Simulation summary

- Ti(CH3)Cl3···(CH3)2NNH2 reactant complex on the gas-phase protonolysis pathway to Ti(CH3N(CH3)NH)(CH3)Cl2 + HCl, multiplicity = 1: ωB97X-D3(BJ) Ti–Cl separation for the bond that undergoes scission in the reaction 2.30 Å, Mayer bond order of the Ti–Cl bond broken in the reaction 0.91, H–N separation for the bond that undergoes scission in the reaction 1.01 Å, Mayer bond order of the H–N bond broken in the reaction 0.94, distance between the Ti and N atoms that become bonded in the reaction 2.20 Å, Mayer bond order for the titanium–nitrogen bond established in the course of the reaction 0.73
- gas-phase ligand exchange Ti(CH3)CpCl2 + Al(CH3)3 → Ti(CH3)2CpCl + Al(CH3)2Cl: ωB97X-D3(BJ) d(Ti-Cl) for the reacting bond of reactant 1 2.22 Å, MBO of the reacting Ti–Cl bond in reactant 1 1.10, q_Hirshfeld(Ti) in the first reactant 0.37 e, reacting Al-C bond distance in reactant 2 1.96 Å, Mayer bond order (MBO) of the reactive Al–C bond in the second reactant 1.05, q(Al) (Hirshfeld, second reactant) 0.59 e
- the transition state of the gas-phase protolysis Ti(CH3O)3Cl + CH3OH → Ti(CH3O)4 + HCl, singlet path: ωB97X-D3(BJ) length of the Ti-Cl bond being cleaved 3.28 Å, Ti–Cl Mayer BO (bond being broken) 0.20, length of the H-O bond being cleaved 1.23 Å, H–O Mayer BO (bond being broken) 0.39, length of the forming Ti–O bond 1.93 Å, MBO(Ti···O) for the bond being formed 0.64